Calculated properties

## CoPd3Ge2Si2 (Pm, No. 6)
PET-OMat-S (machine-learned potential) results
remark: without LO-TO splitting
maximum zone-center phonon frequency (no LO-TO splitting): 368 cm⁻¹

## TaVO5 (P2/m)
DFT (r2SCAN) results
calculated bandgap: 1.26 eV

## Ga2Al2As3Bi (Pm, No. 6), under uniaxial strain of -1% in the [100] direction
PBE+D3(BJ) results
volume: 24.9 A^3/atom

## Hf3Nb3C4 (P3m1)
r2SCAN+rVV10 results
remark: doubtful: it includes the strain energy of another functional's geometry
E_f: -0.68 eV/atom